Calculated properties

Task: estimate the GGA-PBEsol result for the (101) face of TaRu5Si4 [P4/mmm, no. 123] (11.4 Å film).
Answer: density of states within about 0.2 eV of the Fermi level 0.477 states/eV per atom

Q: What does HSE give for the (10-10) face of RbLi2SbBr6 [R-3, no. 148] (7.9 Å film)?
A: The ionization energy is 6.8 eV.

Task: estimate the HSE result for a Ge dopant on a Sb site (next to 1 Ga and 3 In) in In6Ga2As5Sb3 [Pm, no. 6] (1 in 6) (remark: doubtful: it includes the strain energy of another functional's geometry).
Answer: substitution energy 0.9 eV

Q: What does PET-OMat-S (machine-learned potential) give for the (101) face of CrRu5Al4 [P4/mmm, no. 123] (11.6 Å film)?
A: The surface energy is 2.5 J/m2.